First-principles data

We ran GGA-PBEsol on the (111) surface of diamond strained by +1% and fully terminated with equal numbers of chlorine, fluorine and hydrogen atoms and found that its grafting energy is 0.838 eV per site.

When (111)-oriented silicon with 66.7% H and 33.3% Br surface coverage at −2% strain is calculated with VASP (PBE), the grafting energy is -0.245 eV per site, the ionisation potential is 4.93 eV and the electron affinity is 4.56 eV.